Computed values

formula, symmetry, system, method, remark, result
w-AlN, -, "As at the Al position (As_{Al}), spin magnetic moments of 1 and 0 μB in charge states -3 and -4, respectively", HISS + one-dimensional multiphonon theory with HSE06 coupling, "one charge is never the lowest (negative U); an unsure charge correction; the repulsion is overstated; such values missed their lab check badly, and real capture can be far faster", direct multiphonon capture cross-section at 300 K (electron capture at charge -3) 1.9e-24 cm²
wurtzite GaN, -, "Sn–H complex (Sn_{Ga}–H_{i}), net spin moment: 1 μB for charge +1, 0 μB for charge 0, metastable defect configuration for charge 0", DD-r2SCAN + one-dimensional multiphonon theory with HSE06 coupling, "one charge is never the lowest (negative U); such values missed their lab check badly, and real capture can be far faster", direct multiphonon capture cross-section at 300 K (hole capture at charge 0) 7.6e-23 cm²
HfZrO4, #7, "Y at the Zr position (Y_{Zr}), spin magnetic moments of 2 and 1 μB in charge states +1 and 0, respectively", HISS + one-dimensional multiphonon theory with HSE06 coupling, "the same atoms are lower as another defect; the host also self-traps holes; near or past the s-wave limit, so it only shows fast capture; such values missed their lab check badly, and real capture can be far faster", direct multiphonon capture cross-section at 300 K (hole capture at charge 0) 1.7e-14 cm²
rutile GeO2, P42/mnm, "Ag on Ge's site, net spin 1 μB at charge 0 and 2 μB at charge -1", HISS + one-dimensional multiphonon theory with HSE06 coupling, "from an extrapolated curve; other routes probably dominate; depends on where the coupling is taken; such values missed their lab check badly, and real capture can be far faster", direct multiphonon capture cross-section at 300 K (hole capture at charge -1) 1.8e-19 cm²